Calculations on cubic Ga₆MnLa₂ in Fm3̄m, no. 225 with r2SCAN + spin-orbit coupling yield a μ₀M_spin of 0.17 T.
Calculations on C7H6AgF3N4O3S in P21 with r2SCAN+rVV10 yield a minimum Ag–N interatomic distance of 2.11 Å.
Calculations on tetragonal SnZn₂Rh₅B₂ in P4/mbm, no. 127 with r2SCAN yield a CIE L* of 76, an a* of 0.00, a CIELAB b* of 3 and a CIELAB chroma C* of 3.
With r2SCAN, we obtain for tetragonal Cu₉Pd₂Rh in P4/mmm, no. 123 a NN Cu–Cu separation of 2.58 Å, a minimum Rh–Cu interatomic distance of 2.58 Å and a minimum Pd–Cu interatomic distance of 2.59 Å.
With r2SCAN, we obtain for monoclinic IrS₂ (iridium disulfide) in C2/m, no. 12 (remark: metallic, and in good metals electrons carry most of the heat) a bulk/shear modulus ratio of 1.69, a longitudinal wave speed cL of 5.01 km/s, a S-wave velocity VS of 2.88 km/s, a Debye-averaged speed of sound of 3.20 km/s, a Debye temp. of 373 K and a lower limit of lattice thermal conductivity of 0.92 W/(m K).
With r2SCAN, we obtain for monoclinic TcAg₂O₂F₄ in C2/m, no. 12 an electron density-of-states effective mass of 0.86 mₑ, an effective density of states in the conduction band at 300 K of 2e+19 cm^-3, an energy difference from the first conduction band to the next with the same spin of 0.44 eV, an energy separation to the opposite-spin conduction band minimum of 0.38 eV, a hole effective mass mh* of 1.7 mₑ and a valence band DOS mass of 5.3 mₑ.
Calculations on orthorhombic WThB₄ in Cmmm, no. 65 with r2SCAN yield a mean Bader basin volume V_Bader of Th of 18.3 Å^3, a mean Bader basin volume V_Bader of W of 14.0 Å^3 and a mean Bader basin volume V_Bader of B of 9.0 Å^3.
With r2SCAN, we obtain for tetragonal IrFe₇ in I4/mmm, no. 139 a Fe 3d partial density of states at the Fermi level per eV per Fe atom of 0.56 and an Ir 5d partial density of states at the Fermi level per eV per Ir atom of 0.24.